Calculated properties

rhombohedral antimony triiodide (R-3, no. 148), geometry: r2SCAN-rVV10 by hybrid DFT (HSE06) → calculated band gap 2.61 eV [measured: band gap 2.3 eV]
Ba2V2Te2O11 (P21/m), on the r2SCAN structure by r2SCANh → calculated band gap 4.34 eV
orthorhombic indium(I) iodide (Cmcm, no. 63), geometry: r2SCAN-rVV10 by evGW0 → calculated band gap 2.00 eV
Bi12SiO20 (I23), on the r2SCAN structure by DD-RSH-CAM with spin-orbit coupling → calculated band gap 3.91 eV [measured: band gap 3.25 eV (298 K)]